DFT results

rhombohedral BiCsSSe [R3m], -0.8% biaxial strain in the (0001) plane; r2SCAN; volume: 32.1 Å³/atom